{"compound": "amorphous Ta2O5 with 4.7 OH per nm²", "system": "C atom (in C8H19N2Ta; bonded to 3 H and C; one of 5 alike) of the adsorbed product of the step O-H* + O-Ta(NtBu)(NEt2)2* → (O)2Ta(NtBu)(NEt2)* + HNEt2 (earlier: Ta(NtBu)(NEt2)3 binds at O-H and loses NEt2 as HNEt2), coverage 0.79 per nm²", "method": "r2SCAN+rVV10", "remark": "one small patch, and a learned potential made the glass; the surface is metastable, as it has a lower form; the product may have lower forms", "r(C-H) [angstrom]": 1.09, "C-C bond distance [angstrom]": 1.52, "height along the surface normal, measured from the adsorbate-free slab's topmost heavy atom [angstrom]": 0.9}
{"compound": "β-Si3N4 (0001) facet functionalized with NH2 at 6.0/nm² and NH at 6.0/nm²", "system": "C atom (in C6H18N3Zr; bonded to 3 H and C; one of 2 alike) of the adsorbed product of the step N-Zr(NEtMe)3* + NH3 → N-Zr(NH2)(NEtMe)2* + HNEtMe (earlier: Zr(NEtMe)4 binds at N-H and loses NEtMe as HNEtMe), surface concentration Γ = 0.67 nm⁻²", "method": "r2SCAN+rVV10", "remark": "the product may have lower forms", "r(C-H) [angstrom]": 1.09, "C-C bond distance [angstrom]": 1.53, "height along the surface normal, measured from the adsorbate-free slab's topmost heavy atom [angstrom]": 2.8}
{"compound": "aminated monoclinic HfO2(001) (bridging NH2: 3.8 nm⁻², bridging OH: 3.8 nm⁻²)", "system": "C atom (in CHO2; bonded to H and 2 O) of reacted HCOOH (split into CHO2 (on Hf) and H (on N)), surface concentration Γ = 0.95 nm⁻²", "method": "r2SCAN+rVV10", "remark": "the surface is metastable, as it has a lower form; other products may be lower", "r(C-H) [angstrom]": 1.10, "min. C-O bond distance [angstrom]": 1.23, "maximum bond distance r_max(C–O) [angstrom]": 1.29, "height along the surface normal, measured from the adsorbate-free slab's topmost heavy atom [angstrom]": 0.8}
{"compound": "clean (110)-oriented GaAs surface", "system": "C atom (bonded to H and 2 C; one of 2 alike) of intact adsorbed MgCp2, surface concentration Γ = 0.74 nm⁻²", "method": "r2SCAN+rVV10", "remark": "partly dissociated, with a bond stretched by over 18%", "r(C-H) [angstrom]": 1.08, "shortest C–C bond length [angstrom]": 1.38, "largest bond length d(C–C) [angstrom]": 1.44, "height along the surface normal, measured from the adsorbate-free slab's topmost heavy atom [angstrom]": 2.0}
{"compound": "chlorinated α-Al2O3(0001) slab with a terminal Cl density of 5.1 nm⁻² and a bridging OH density of 5.1 nm⁻²", "system": "C atom (in C9H24HfN3; bonded to 3 H and C; one of 3 alike) of the adsorbed product of the step O-H* + Hf(NEtMe)4 → O-Hf(NEtMe)3* + HNEtMe, surface concentration Γ = 0.73 nm⁻²", "method": "r2SCAN+rVV10", "remark": "the product may have lower forms", "r(C-H) [angstrom]": 1.09, "C-C bond distance [angstrom]": 1.52, "height along the surface normal, measured from the adsorbate-free slab's topmost heavy atom [angstrom]": 1.1}
{"compound": "ruthenium (0001) bearing a complete H adlayer in the fcc positions", "system": "C atom (in a molecule with no bond to the surface; bonded to H, 2 C and Ru; one of 8 alike) of intact adsorbed Ru(EtCp)2, surface concentration Γ = 0.99 nm⁻²", "method": "r2SCAN+rVV10", "r(C-H) [angstrom]": 1.08, "C-C bond distance [angstrom]": 1.43, "r(C-Ru) [angstrom]": 2.18, "height along the surface normal, measured from the adsorbate-free slab's topmost heavy atom [angstrom]": 6.1}
{"compound": "monoclinic ZrO2(-111) hydroxylated to 4.5 bridged OH groups/nm²", "system": "C atom (bonded to 3 H and C; one of 4 alike) of intact adsorbed SiH3(NiPr2), surface concentration Γ = 0.75 nm⁻²", "method": "r2SCAN+rVV10", "remark": "a bond of the surface opens", "r(C-H) [angstrom]": 1.09, "C-C bond distance [angstrom]": 1.53, "height along the surface normal, measured from the adsorbate-free slab's topmost heavy atom [angstrom]": 2.6}
{"compound": "bare W(110)", "system": "C atom (in C5H5; bonded to H and 2 C, and to W of the surface; C-C 1.47 to 1.48 Å, C-surface W 2.36 Å; one of 2 alike) of the adsorbed product of the step CoCp2 → Co(C5H5)* + C5H5*, coverage 0.88 per nm²", "method": "r2SCAN+rVV10", "remark": "the product may have lower forms", "r(C-H) [angstrom]": 1.08, "height along the surface normal, measured from the adsorbate-free slab's topmost heavy atom [angstrom]": 2.1}
{"compound": "α-cristobalite SiO2(101) with 4.9 single silanols per nm²", "system": "C atom (in CHFeO2; bonded to H and 2 O) of the adsorbed product of the step O-Fe(C5H5)* + HCOOH → O-Fe(O2CH)* + CpH (earlier: FeCp2 binds at O-H and loses Cp as CpH), coverage 0.61 per nm²", "method": "r2SCAN+rVV10", "remark": "the product may have lower forms", "r(C-H) [angstrom]": 1.10, "r(C-O) [angstrom]": 1.26, "height along the surface normal, measured from the adsorbate-free slab's topmost heavy atom [angstrom]": 2.6}
{"compound": "pristine Cu(111)", "system": "C atom (in C2H5; bonded to 2 H and C, and to 3 Cu of the surface) of the adsorbed product of the step ZnEt* → Zn* + Et* (earlier: ZnEt2 dissociates at its bond to Et), surface concentration Γ = 1.14 nm⁻²", "method": "r2SCAN+rVV10", "remark": "the product may have lower forms", "r(C-H) [angstrom]": 1.11, "C-C bond distance [angstrom]": 1.54, "minimum adsorbate–substrate bond length d(C–Cu) [angstrom]": 2.16, "length of the longest bond from carbon to surface copper [angstrom]": 2.35, "height along the surface normal, measured from the adsorbate-free slab's topmost heavy atom [angstrom]": 1.8}
{"compound": "pristine Mo(110)", "system": "C atom (bonded to H, 2 C and Ni) of intact adsorbed NiCp2, surface concentration Γ = 0.89 nm⁻²", "method": "r2SCAN+rVV10", "remark": "partly dissociated, with a bond stretched by over 18%; at best metastable, as a reacted form is lower", "r(C-H) [angstrom]": 1.09, "shortest C–C bond length [angstrom]": 1.44, "largest bond length d(C–C) [angstrom]": 1.45, "r(C-Ni) [angstrom]": 1.97, "height along the surface normal, measured from the adsorbate-free slab's topmost heavy atom [angstrom]": 3.2}
{"compound": "clean (110)-oriented InP surface", "system": "C atom (bonded to H and 2 O) of intact adsorbed HCOOH, surface concentration Γ = 0.68 nm⁻²", "method": "r2SCAN+rVV10", "r(C-H) [angstrom]": 1.10, "min. C-O bond distance [angstrom]": 1.23, "maximum bond distance r_max(C–O) [angstrom]": 1.30, "height along the surface normal, measured from the adsorbate-free slab's topmost heavy atom [angstrom]": 2.0}
{"compound": "clean cubic TaN(100) in a distorted geometry", "system": "C atom (bonded to H and 2 C, and to Ta of the surface; C-C 1.49 Å, C-surface Ta 2.29 Å; one of 2 alike) of intact adsorbed benzene, surface concentration Γ = 0.65 nm⁻²", "method": "r2SCAN+rVV10", "remark": "the thin slab distorts; the surface is metastable, as it has a lower form", "r(C-H) [angstrom]": 1.09, "height along the surface normal, measured from the adsorbate-free slab's topmost heavy atom [angstrom]": 1.6}
{"compound": "hydroxylated (0001) slab of hexagonal La2O3 (OH coverage: 10.0 nm⁻²)", "system": "C atom (in C8H20N2OTa; bonded to 3 H and C; one of 5 alike) of the adsorbed product of the step O-Ta(NtBu)(NEt2)2* + H2O → O-Ta(NtBu)(NEt2)(OH)* + HNEt2 (earlier: Ta(NtBu)(NEt2)3 binds at O-H and loses NEt2 as HNEt2), surface concentration Γ = 0.83 nm⁻²", "method": "r2SCAN+rVV10", "remark": "one of several forms of this termination; the surface is metastable, as it has a lower form; the product may have lower forms", "r(C-H) [angstrom]": 1.09, "C-C bond distance [angstrom]": 1.54, "height along the surface normal, measured from the adsorbate-free slab's topmost heavy atom [angstrom]": 2.5}
{"compound": "NH2/H-terminated Si(100)-(2×1) (one of each per dimer, all NH2 on the same side of the dimer row)", "system": "C atom (bonded to 3 H and Al; one of 3 alike) of intact adsorbed AlMe3, surface concentration Γ = 0.85 nm⁻²", "method": "r2SCAN+rVV10", "r(C-H) [angstrom]": 1.10, "r(C-Al) [angstrom]": 1.99, "height along the surface normal, measured from the adsorbate-free slab's topmost heavy atom [angstrom]": 1.3}
{"compound": "clean (100)-oriented TiN surface", "system": "C atom (bonded to 2 H, C and Si) of intact adsorbed Si(nPr)(OMe)3, surface concentration Γ = 0.56 nm⁻²", "method": "r2SCAN+rVV10", "r(C-H) [angstrom]": 1.09, "C-C bond distance [angstrom]": 1.54, "r(C-Si) [angstrom]": 1.90, "height along the surface normal, measured from the adsorbate-free slab's topmost heavy atom [angstrom]": 3.5}
{"compound": "hydroxylated wurtzite ZnO(10-10), with 3.0 terminal OH, 3.0 bridging OH and 3.0 H2O per nm² of surface", "system": "C atom (in C9H21O3Ti; bonded to H, O and 2 C; one of 3 alike) of the adsorbed product of the step O-H* + Ti(OiPr)4 → O-Ti(OiPr)3* + iPrOH, surface concentration Γ = 0.75 nm⁻²", "method": "r2SCAN+rVV10", "remark": "the product may have lower forms", "r(C-H) [angstrom]": 1.10, "r(C-O) [angstrom]": 1.43, "C-C bond distance [angstrom]": 1.52, "height along the surface normal, measured from the adsorbate-free slab's topmost heavy atom [angstrom]": 2.9}
{"compound": "clean (110)-oriented RuAl surface", "system": "C atom (bonded to H and 2 C, and to Al and Ru of the surface; one of 2 alike) of intact adsorbed RuCp2, surface concentration Γ = 1.00 nm⁻²", "method": "r2SCAN+rVV10", "remark": "partly dissociated, with a bond stretched by over 18%; at best metastable, as a reacted form is lower", "r(C-H) [angstrom]": 1.09, "shortest C–C bond length [angstrom]": 1.45, "largest bond length d(C–C) [angstrom]": 1.55, "bond length between adsorbate C and surface Al [angstrom]": 2.19, "bond length between adsorbate C and surface Ru [angstrom]": 2.29, "height along the surface normal, measured from the adsorbate-free slab's topmost heavy atom [angstrom]": 1.8}
{"compound": "Pt(111)-(2×2) with 0.25 ML of O in fcc sites", "system": "C atom (in C9H9O3Ru; bonded to 2 H, C and Ru; C-C 1.44 Å, C-Ru 2.21 Å) of the adsorbed product of the step Ru(dmbd)(CO)3 → C9H9O3Ru* + H* (Ru(dmbd)(CO)3 dissociates at a C-H bond of one of the diene's methyls; dmbd = 2,3-dimethylbutadiene), surface concentration Γ = 0.94 nm⁻²", "method": "r2SCAN+rVV10", "remark": "the program warned about the relaxation's electronic state; the product may have lower forms", "r(C-H) [angstrom]": 1.09, "height along the surface normal, measured from the adsorbate-free slab's topmost heavy atom [angstrom]": 2.2}
{"compound": "clean rutile TiO2(110)", "system": "C atom (in C3H9Si; bonded to 3 H and Si; C-Si 1.86 Å; one of 2 alike) of reacted SiMe3Cl (split into C3H9Si (on O) and Cl (on Ti)), surface concentration Γ = 0.87 nm⁻²", "method": "r2SCAN+rVV10", "remark": "other products may be lower", "r(C-H) [angstrom]": 1.09, "height along the surface normal, measured from the adsorbate-free slab's topmost heavy atom [angstrom]": 2.6}
{"compound": "clean (10-10)-oriented GaN surface", "system": "C atom (in CH3; bonded to 3 H, and to Ga of the surface) of reacted AlMe2Cl (split into CH3AlCl (on Ga and N) and CH3 (on Ga)), surface concentration Γ = 1.01 nm⁻²", "method": "r2SCAN+rVV10", "remark": "other products may be lower", "r(C-H) [angstrom]": 1.09, "bond length between adsorbate C and surface Ga [angstrom]": 1.97, "height along the surface normal, measured from the adsorbate-free slab's topmost heavy atom [angstrom]": 2.0}
{"compound": "dimerized (100) face of Si0.5Ge0.5, each dimer carrying OH on its silicon atom and H on its germanium atom, with the OH groups zigzagging from side to side along the row", "system": "C atom (in C2H6Al; bonded to 3 H and Al; one of 2 alike) of reacted AlMe3 (split into C2H7AlO (with OH from the slab, with no bond to the surface) and CH3 (on Si)), surface concentration Γ = 0.82 nm⁻²", "method": "r2SCAN+rVV10", "remark": "one random arrangement of the alloy; other products may be lower", "r(C-H) [angstrom]": 1.09, "r(C-Al) [angstrom]": 1.95, "height along the surface normal, measured from the adsorbate-free slab's topmost heavy atom [angstrom]": 2.6}